Calculated properties

crystal, space group, system, theory, remark, result
cubic antiperovskite AlLa₃N, -, "Ge atom occupying an Al lattice site (GeAl), 1 out of 8", MS-PBEl, -, density of states within about 0.4 eV of the Fermi level 0.520 states/eV per atom
tetragonal CoFe₉MnPt, "P4mm, #99", "neutral Fe vacancy (VFe) (site 1 of 6), 24-atom simulation cell", DFT-PBEsol, -, density of states within about 0.4 eV of the Fermi level 1.048 states/eV per atom; spin polarisation near the Fermi level 7.35 %; net spin moment of the cell 46.06 μB; largest spin moment on one atom 2.670 μB
monoclinic Br₂Hf₁₅Te₁₀, "Cm, #8", middle impurity pair, DFT (r2SCAN), -, density of states within about 0.4 eV of the Fermi level 0.489 states/eV per atom
cubic ordered W₀.₂₅Mo₀.₇₅, "Pm3̄n, #223", "neutral W vacancy (VW), 32-atom simulation cell", r²SCAN+SOC, -, density of states within about 0.4 eV of the Fermi level 0.613 states/eV per atom
BaRh3B2, P6/mmm, "Au substituting for Rh, 1 in 18", DFT (r2SCAN), -, density of states within about 0.4 eV of the Fermi level 0.339 states/eV per atom
Cu2Sb-type MnAlGe, P4/nmm, "Hg substituting for Al, 1 in 8", hybrid DFT (HSE06), -, density of states within about 0.4 eV of the Fermi level 0.268 states/eV per atom; spin polarisation near the Fermi level -8.66 %; net spin moment of the cell 29.44 μB; largest spin moment on one atom 3.960 μB
monoclinic CNb₄O₈Sr₂Ta, "C2, #5", far configuration, hybrid DFT (HSE06), -, density of states within about 0.4 eV of the Fermi level 0.132 states/eV per atom
monoclinic Ag₈Al₃, "C2/m, #12", "neutral Al-on-Ag antisite defect (AlAg) (site 3 of 4), 33-atom simulation cell", HSE03, -, density of states within about 0.4 eV of the Fermi level 0.233 states/eV per atom
tetragonal Ga₄PtRu₂, "I4/mmm, #139", -, DFT (r2SCAN), -, density of states within about 0.4 eV of the Fermi level 0.378 states/eV per atom
Sc4Ir2In, R-3m, "Pt substituting for Ir, 1 in 8", hybrid DFT (HSE06), -, density of states within about 0.4 eV of the Fermi level 0.414 states/eV per atom
Sr3Pd, Cmcm, "Ca substituting for Sr (14-fold site), 1 in 18", DFT (r2SCAN), -, density of states within about 0.4 eV of the Fermi level 0.694 states/eV per atom
α-OSn, "P4/nmm, #129", -, vdW-DF-cx, -, density of states within about 0.4 eV of the Fermi level 0.053 states/eV per atom
Nb6Mn5Ru, Immm, "neutral Nb vacancy (next to 7 Mn, 6 Nb and 1 Ru), 24-atom cell", DFT-PBEsol, -, density of states within about 0.4 eV of the Fermi level 0.766 states/eV per atom
Ca3Pt2In3, P31m, "Pd substituting for Pt, 1 in 6", DFT-PBEsol, -, density of states within about 0.4 eV of the Fermi level 0.539 states/eV per atom
orthorhombic Rh₄Sn₃Sr₂Zn, "C222, #21", -, DFT-PBEsol, -, density of states within about 0.4 eV of the Fermi level 0.465 states/eV per atom
cubic BaNbO₃, -, -, hybrid DFT (HSE06), doubtful, density of states within about 0.4 eV of the Fermi level 0.247 states/eV per atom
Co2AlSi2, P-3m1, "As substituting for Co, 5.56% As", hybrid DFT (HSE06), -, density of states within about 0.4 eV of the Fermi level 0.138 states/eV per atom
monoclinic As₃In₆P₂Sb, "P2/m, #10", "neutral As vacancy (VAs) (site 1 of 2), 24-atom simulation cell", r²SCAN-L, -, density of states within about 0.4 eV of the Fermi level 0.382 states/eV per atom
tetragonal Al₂IrRu₃Ti₂, "P4/mmm, #123", -, MS1, -, density of states within about 0.4 eV of the Fermi level 0.305 states/eV per atom
fcc Fe, -, "substitutional Co impurity (CoFe), 12.5% Co-doped", WC, -, density of states within about 0.4 eV of the Fermi level 1.448 states/eV per atom; spin polarisation near the Fermi level -35.43 %; net spin moment of the cell 19.45 μB; largest spin moment on one atom 2.591 μB
Ca2AgAl7, P4mm, "Pb substituting for Ag, 1 in 4", DFT (r2SCAN), -, density of states within about 0.4 eV of the Fermi level 0.245 states/eV per atom
La2Pd3IrSn4, C222, "Ni substituting for Pd (4-fold site), 1 in 9", DFT-PBEsol, -, density of states within about 0.4 eV of the Fermi level 0.604 states/eV per atom
orthorhombic C₄HfNbTa₂, "Pmm2, #25", -, vdW-DF2, -, density of states within about 0.4 eV of the Fermi level 0.321 states/eV per atom
Nb9Mo7, Pm-3m, "Pb substituting for Mo (site 2 of 3), 1 in 14", DFT (r2SCAN), -, density of states within about 0.4 eV of the Fermi level 0.708 states/eV per atom
hexagonal ordered Ta₁.₅Nb₀.₅CN, "P6̄m2, #187", "neutral C vacancy (VC), 32-atom simulation cell", HISS, -, density of states within about 0.4 eV of the Fermi level 0.358 states/eV per atom
tetragonal CuPd₂Sn, "P4/mmm, #123", -, DFT (r2SCAN), -, density of states within about 0.4 eV of the Fermi level 0.397 states/eV per atom
tetragonal InTiV, "I4mm, #107", -, DFT-PBEsol, -, density of states within about 0.4 eV of the Fermi level 1.160 states/eV per atom; spin polarisation near the Fermi level -3.71 %; shear modulus (Hill average) 60.50 GPa; Young's modulus (Hill average) 156.4 GPa; largest spin moment on one atom 0.655 μB; energy of mixing from V2In and Ti2In in the I4/mmm structure 53.35 meV/atom
monoclinic HfSe₂TaTe₂, "P2/m, #10", "Bi atom occupying a Hf lattice site (BiHf), 1 out of 4", rVV10, -, density of states within about 0.4 eV of the Fermi level 0.440 states/eV per atom
tetragonal CrPPt₅, "P4/mmm, #123", "Co atom occupying a Cr lattice site (CoCr), 1 out of 4", DFT (r2SCAN), -, density of states within about 0.4 eV of the Fermi level 0.577 states/eV per atom; spin polarisation near the Fermi level 50.71 %; net spin moment of the cell 13.15 μB; largest spin moment on one atom 3.405 μB
orthorhombic AsLa₂Se, "Pmmn, #59", "Sb atom occupying an As lattice site (SbAs), 1 out of 8", DFT-PBEsol, -, density of states within about 0.4 eV of the Fermi level 0.402 states/eV per atom
rhombohedral Ca₂IrRh₃, "R3̄m, #166", -, MS-B86bl, -, density of states within about 0.4 eV of the Fermi level 0.985 states/eV per atom
cubic Cu₄MgSn, "F4̄3m, #216", "Sb atom occupying a Sn lattice site (SbSn), 1 out of 4", DFT (LDA), -, density of states within about 0.4 eV of the Fermi level 0.162 states/eV per atom